Computed values

GGA-PBEsol run on AlBaO₆SrTa (#216) (remark: doubtful: the cell and its end members may not have kept one structure) finished: E_mix (ref. Sr₂AlTaO₆ and Ba₂AlTaO₆, both Fm-3m) = 6.435 meV/atom